First-principles data

Within r²SCAN, the fcc Cu Σ13 (320)[001] symmetric tilt GB with Ti at the boundary (Cu-site substitution, solute areal density 4.34 nm⁻²) is found to have a closest Ti-Cu approach of 2.68 Å, a Bader-analysis charge state of the titanium solute (negative = electrons gained) of 1.44 e and a grain boundary expansion relative to the clean boundary, measured along the boundary normal of 0.13 Å.